DFT results

Q: What does LDA give for CGe5 (space group #156)?
A: The electronic DOS in a window of about ±0.2 eV centered on the Fermi energy is 0.088 states/eV per atom.